CuAl2 (copper dialuminide) [I4/mcm, tetragonal], freestanding 0.8 nm (100) film, 8 atomic layers, both faces Al-terminated and cut 1.09 Å above the next Al layer, with 3.5 H atoms/nm² adsorbed in an ordered layer on the top face, 300 K, current along [001], by projection on atomic spheres by r²SCAN -> relative contribution of atomic layer 6 from the top (copper) to the ballistic conductance 22.5 %, relative contribution of atomic layer 7 from the top (aluminum) to the ballistic conductance 9.7 %, relative contribution of atomic layer 8 from the top (aluminum) to the ballistic conductance 8.8 %
amorphous In-Ga-Zn oxide (In:Ga:Zn = 2:1:3), O atom (bonded to 1 In and 3 Zn; 3.05 Å from the defect) at an O vacancy holding one H (charge -1; as H on metal; the missing O was bonded to 1 In and 3 Zn; nearest metals Zn at 2.0 Å, Zn at 2.2 Å, In at 2.2 Å, Zn at 2.4 Å and Zn at 3.2 Å) by r²SCAN (remark: such values missed their lab check; a learned potential made the glass; it may ionize in a larger cell; metals trap two of the electrons, and in HSE06 such forms are almost never as stable as charge +1) -> ¹⁷O QCC (C_Q) 2.43 MHz, η_Q 0.52
CH on the (211) surface of rhodium precovered with 5.6 carbon atoms per nm², 1.07 nm² cell by rev-vdW-DF2 (remark: the layer rearranges into a lower form than its reference) -> adsorbate net charge from Bader charge analysis -0.28 e, change in surface work function after adsorption -0.13 eV, maximum harmonic vibrational wavenumber of the adsorbate 2975 cm⁻¹
monoclinic zirconium oxide [P21/c, monoclinic], vanadium dopant on a Zr site, net spin 0 μB at charge +1 and 1 μB at charge 0 by r²SCAN (remark: from an extrapolated curve; such barriers missed their lab check, and real ones can be far lower) -> E_b,n (classical, CC diagram, q = +1 before capture) 0.63 eV
aqueous conversion of [In(C2H3O2)3(H2O)3] (octahedral, singlet, ligand bound by 3 carboxyl O) to [In(C2H3O2)3(H2O)2] (pentagonal bipyramidal, singlet, ligand bound by 5 carboxyl O), balanced by liquid water; ligand, in any protonation state: acetate by ωB97M-V/SMD//B3LYP-D4 with no outer waters (remark: not checked against measurements) -> change in standard Gibbs free energy at 25 °C -6.3 kJ mol⁻¹
CoAl [Pm-3m], in uniaxial strain normal to (111), lateral lattice held by r²SCAN (remark: run without spin, though a magnetic state lies lower at the highest stress) -> E_strain at tensile strain ε = 36% 743.6 meV/atom
the aqueous conversion of [Mn(C6H6O7)(H2O)3] (octahedral, sextet, ligand bound by 1 alcohol OH and 2 carboxyl O, protonated at carboxyl O and coordinated alcohol O) to [Mn(C6H6O7)(H2O)5] (octahedral, sextet, ligand bound by 1 carboxyl O, protonated at alcohol O and carboxyl O), balanced by liquid water; ligand, in any protonation state: citrate by LC-ωPBE-D3(BJ)/SMD//B3LYP-D4 with no outer waters (remark: not checked against measurements) -> change in standard Gibbs free energy at 25 °C 24.4 kJ mol⁻¹
α-cristobalite SiO2(101) with 4.9 NH2 per nm², Cl atom (bonded to Hf; one of 4 alike) of intact adsorbed HfCl4, coverage 0.61 per nm² by HSE06 ΔSCF on r²SCAN+rVV10 geometries (remark: not checked against measurements; one of several forms of this termination; the surface is metastable, as it has a lower form) -> Cl 2p3/2 binding energy shift relative to Cl bonded to Hf in gas-phase HfCl4 -3.10 eV
interstitial B at the NiAl(110)/O-terminated α-quartz SiO2(0001) interface, most stable site, one solute atom per 1.74 nm², matched at 15:8 surface cells, rotated by 30°, SiO2 strained by 2.9% and 0.8% by r²SCAN (remark: an idealized interface, with no sites tried inside the SiO2; the partner has distorted) -> Bader charge of the B solute 1.37 e
O-terminated TiN(111) (a full O layer at the next N sites) with H on 1/3 of the O atoms, band of the Si-O stretch of O bonded to Si and three Ti (mixed with the symmetric Ti-O stretch of O bonded to Si and three Ti; one mode per cell) at the reacting site after the step O-H* + SiMe3(NMe2) → O-SiMe3* + HNMe2, 0.9 nm² cell by rev-vdW-DF2 (remark: such values missed their lab check in r2SCAN+rVV10; an idealized termination; the product may have lower forms) -> harmonic frequency ω 706 cm⁻¹
amorphous Ga-Zn oxide (Ga:Zn = 1:1), O atom (bonded to 2 Ga and 1 Zn; 3.03 Å from the defect) at interstitial H (charge -1; as H on metal; nearest metals Ga at 1.6 Å, Zn at 2.1 Å, Ga at 2.9 Å, Zn at 3.0 Å and Zn at 3.3 Å) by HSE06 on r²SCAN geometries (remark: such values missed their lab check; a learned potential made the glass; usually not the lowest form at this charge) -> ¹⁷O QCC (C_Q) 5.19 MHz
reaction Zr(C2H5)Cp2Cl* + H* → ZrCp2Cl* + C2H6* on Al-terminated D023-ZrAl3(110) by harmonic transition-state theory on RPBE//rev-vdW-DF2 -> log10 of the reverse rate coefficient in s⁻¹ per surface site at 300 °C, for unit coverages of the reacting species -5.7
cubic indium(III) phosphide [F-43m, cubic], C_P-C_P, charge +2, Cs symmetry, local vibrational mode: the 5th highest of 5, in a phonon gap by r²SCAN -> angle between ⟨110⟩ and the displacement of the other of the two C atoms in the defect 0 deg
HfO2 (hafnium dioxide), O primary knock-on atom (PKA), monoclinic baddeleyite structure, axes a < b < c, β = 99°, bonded to 3 Hf, 192-atom cell at 0 K, kicked about 3° off [010], 40° from pointing at a bonded neighbour, on a line that passes 1.2 Å from the O atom 2.5 Å ahead, one trajectory after a recoil of 22.6 eV by r²SCAN molecular dynamics -> time of maximum E_pot 27.7 fs, PKA displacement magnitude Δr at maximum E_pot 3.10 angstrom, minimum Hf–Hf distance reached in the cell 2.96 angstrom, minimum Hf–O distance reached in the cell 1.53 angstrom, minimum O–O distance reached in the cell 1.26 angstrom
H-passivated GaN(0001), reaction Zn(C2H5)2(g) + H* → ZnC2H5* + C2H6(g) (exchange with a surface group; the molecule's C atom bonds to the surface group's H atom, and the rest of the molecule stays on the surface) at a surface Ga atom, H on three top atoms in four, 1.05 nm² cell by r²SCAN+rVV10 (remark: not checked against measurements) -> E_ads of the unreacted molecule (negative = bound) -1.16 eV, net reaction energy including product desorption, from separated reactants to separated products -1.05 eV
gaseous Ru(NH2)2Cl4 by PBE0-D3(BJ)//ωB97X-D3(BJ) (remark: the singlet is spin-contaminated, so the true gap may be twice this; spin-contaminated; a species has a lower, rearranged form) -> ΔE_ST (singlet minus triplet) 3.1 kJ mol⁻¹
2H-aluminum nitride, S_N-Zr_Al, charge -1, spin 1/2, about C1 symmetry, nucleus: Al with 3 N at 1.85 to 1.87 Å and 1 S at 2.18 Å, 3.76 Å from the atom with the most spin by HSE06 (remark: the ground state is unsure; the isotropic part lacks core polarization) -> smallest-magnitude principal value of the ²⁷Al hyperfine tensor 31.1 MHz, ²⁷Al principal hyperfine constant A_ii (middle in magnitude) 31.4 MHz, aluminum-27 A-tensor principal value with the largest magnitude 38.6 MHz
amorphous oxide with a metal composition of In:Ga:Zn = 10:1:1, O atom (bonded to 3 In and 1 Zn; 2.92 Å from the defect) at an O vacancy holding one H (charge -1; as H on metal; the missing O was bonded to 3 In and 1 Zn; nearest metals In at 2.1 Å, In at 2.1 Å, Zn at 2.2 Å, In at 2.6 Å and Zn at 3.7 Å) by LAK on r²SCAN geometries (remark: such values missed their lab check; a learned potential made the glass; it may ionize in a larger cell; metals trap two of the electrons, and in HSE06 such forms are almost never as stable as charge +1) -> ¹⁷O QCC (C_Q) 2.64 MHz
4H-silicon carbide [P63mc, hexagonal], Er_Si center, 4H polytype, quasi-cubic (k) Si site, charge +1, 2 unpaired electrons, no free-carrier scattering, averaged over directions by r²SCAN + T-matrix and Boltzmann transport (remark: this method missed its lab check on dopants that give free carriers; the defect's scattering is probably a little low; leaves out scattering by the defect's spin or reorientation; rough, as its electronic state depends on the k-points; sensitive to a small gap between the defect's levels) -> κ_L at 300 K with 1 × 10¹⁷ defects/cm³ 424 W m⁻¹ K⁻¹, phonon thermal conductivity at 300 K and a defect density of 1 × 10¹⁸ cm⁻³ 395 W m⁻¹ K⁻¹, lattice thermal conductivity κ_l (300 K, 1e19 defects/cm³) 294 W m⁻¹ K⁻¹, lattice thermal conductivity κ_L (300 K, 1e20 defects/cm³) 122 W m⁻¹ K⁻¹
Nb3Al (triniobium aluminide) [Pm-3n, cubic], freestanding 0.49 nm (111) film, 7 atomic layers, both faces Al-terminated, 300 K, current along [10-1] by PBEsol on rescaled r²SCAN geometries (remark: not checked against measurements; very sensitive to the Fermi level) -> ballistic electrical conductance per unit width with a rigid -0.2 eV shift of the Fermi level 3.95 G₀/nm, ballistic electrical conductance per unit width with a rigid -0.1 eV shift of the Fermi level 4.22 G₀/nm, ballistic electrical conductance per unit width with a rigid +0.1 eV shift of the Fermi level 2.21 G₀/nm, ballistic electrical conductance per unit width with a rigid +0.2 eV shift of the Fermi level 2.63 G₀/nm
amorphous oxide with a metal composition of In:Ga:Zn = 5:1:3, O atom (bonded to 3 In and 1 Zn; 2.75 Å from the defect) (the higher in coupling of 2 such) at an O vacancy with one H 2.5 Å away (charge -1; as H on metal; the missing O was bonded to 2 In, 1 Ga and 1 Zn; the metals nearest to the vacant site are In at 1.8 Å, In at 1.9 Å, In at 2.7 Å, In at 3.3 Å and Ga at 3.6 Å) by HSE06 on r²SCAN geometries (remark: such values missed their lab check; a learned potential made the glass; it may ionize in a larger cell; metals trap two of the electrons, and in HSE06 such forms are almost never as stable as charge +1) -> ¹⁷O QCC (C_Q) 1.69 MHz
gas-phase protolysis Ti(N(CH3)2)3Cp + N2H4 → Ti(N(CH3)2)2(NH2NH)Cp + HN(CH3)2 by PBE0-D3(BJ)//ωB97X-D3(BJ) (remark: the same calculation in ωB97M-V missed its lab check on transition metals' reaction enthalpies) -> 298 K reaction enthalpy -7.8 kJ mol⁻¹
GaAlAs2 (space group P-4m2) in which O replaces 1.56% of the As atoms (3.4×10²⁰ cm⁻³), ordered alloy, periodic array of neutral dopants, at the undoped r2SCAN lattice, site symmetry mm2, no spin-orbit coupling by TASK on r²SCAN geometries (remark: not checked against measurements; another form is close in energy, and other methods may prefer it; one dopant per cell can't show mixed charge states) -> host-band free-carrier count per dopant 0.00
second transition state in the aqueous cleavage of the Sn-N bond of SnF3-NHSn(OH)3 (a cluster model of the oxidised surface of a nitride of Sn) by HF2⁻, 3 further explicit waters, etchant at 1 mol/L, a path on which the metal first binds the new group; at this point: Sn-F forms, Sn-O breaks and H transfer by ωB97M-V/SMD//B3LYP-D4 -> Wiberg bond index (WBI) for the Sn-N bond to the departing group 0.53, net atomic charge of the tin centre from intrinsic atomic orbitals 2.06 e, IAO charge on the leaving N -0.93 e, WBI of the forming Sn–F bond 0.17